First-principles data

According to r2SCAN+U, the NaFe(SO4)F·2H2O(100) surface in P21/m, no. 11 (outermost layer 2 H, subsurface Na) has a sphere-integrated magnetic moment of the topmost iron atoms of 3.42 μ_B.